According to r²SCAN+rVV10, a substitutional vanadium impurity at the Ge site in cristobalite-like GeSe2 [I-42d, #122] has a nearest-neighbour V–Se distance, charge state -3 of 2.42 Å and an off-center displacement of V (charge state -3) of 0.52 Å.